Simulation summary

At the r²SCAN+D3(BJ) level, a free-standing 2D crystal of In2TeSe in Cm (number of layers: 1) shows an average nearest-neighbor distance of 2.700 angstrom, a separation of the outermost nuclei along the surface normal of 5.715 angstrom, a unit cell dimension a of 4.171 angstrom and a unit cell dimension b of 7.188 angstrom.
At the GGA-PBE level, the (001) facet of PdNiSi2 in P21/m (11.8 Å thick) shows an average nearest-neighbor distance of 2.330 angstrom, a slab thickness between the outermost nuclei of 10.65 angstrom and a minimum nearest-neighbour distance of 2.288 angstrom.
At the rev-vdW-DF2 level, a free-standing 2D crystal of gray As (4-layer-thick film) shows an average nearest-neighbor distance of 2.540 angstrom, a separation of the outermost nuclei along the surface normal of 12.09 angstrom and an average spacing between adjacent layers of 3.586 angstrom.
According to GGA-PBEsol, the (110) surface of LiAgTe in F-43m (4.6 Å film) has an average nearest-neighbor distance of 2.725 angstrom, a slab thickness between the outermost nuclei of 2.711 angstrom and a minimum nearest-neighbour distance of 2.723 angstrom.
According to GGA-PBE, the (110) facet of TiNbRu2 in P4/mmm (8.7 Å thick) has an average nearest-neighbor distance of 2.631 angstrom, a slab thickness between the outermost nuclei of 6.823 angstrom and a minimum nearest-neighbour distance of 2.557 angstrom.
According to PBE+D3(BJ), a free-standing 2D crystal of alpha-SnO in P4/nmm (4-layer-thick film) has an average nearest-neighbor distance of 2.243 angstrom, a separation of the outermost nuclei along the surface normal of 16.69 angstrom and an average spacing between adjacent layers of 4.784 angstrom.
According to GGA-PBEsol, the (010) surface of CsRbCu2O4 in Amm2 (10.2 Å film) has an average nearest-neighbor distance of 2.061 angstrom, a slab thickness between the outermost nuclei of 8.020 angstrom and a minimum nearest-neighbour distance of 1.822 angstrom.
According to GGA-PBEsol, the (001) facet of CrB-type ZrNi (10.1 Å thick) has an average nearest-neighbor distance of 2.555 angstrom, a slab thickness between the outermost nuclei of 7.867 angstrom and a minimum nearest-neighbour distance of 2.525 angstrom.